DFT results

When the 22 O atoms (those within 4 Å of the defect) at an O vacancy holding two H (charge 0; as two H on metals; the missing O was bonded to 2 In, 1 Ga and 1 Zn; nearest metals Ga at 1.8 Å, In at 2.2 Å, In at 2.3 Å, Zn at 2.3 Å and In at 3.6 Å) in amorphous InGaZnO4 (cooled at 270 K/ps) is calculated with r²SCAN (remark: not checked against measurements; a learned potential made the glass), the average initial-state O 1s BE shift vs. the same atoms in the defect-free cell is 0.06 eV.